1. silicon, pair made of a germanium substitutional and a gold substitutional, charge +1, spin 1, about Cs symmetry, nucleus: Si with 3 Si at 2.34 to 2.37 Å and 1 Au at 2.43 Å, 2.43 Å from the atom with the most spin, mean of 2 alike: DD-PBE0 on HSE06 geometries (remark: the ground state is unsure; the isotropic part lacks core polarization) isotropic hyperfine interaction with the ²⁹Si nucleus -31.4 MHz, anisotropic part b of the silicon-29 hyperfine interaction (where A∥ = a + 2b) -13.2 MHz
2. 4H-silicon carbide, pair made of a fluorine interstitial and phosphorus on the silicon site, 4H polytype, charge +1, spin 1/2, on the quasi-cubic site of Si, about C1 symmetry, nucleus: Si with 4 C at 1.83 to 1.88 Å, 1.83 Å from the atom with the most spin: r2SCAN on HSE06 geometries (remark: this charge is never the stable one; the isotropic part lacks core polarization) isotropic hyperfine interaction with the ²⁹Si nucleus 32.8 MHz, anisotropic part b of the silicon-29 hyperfine interaction (where A∥ = a + 2b) 0.54 MHz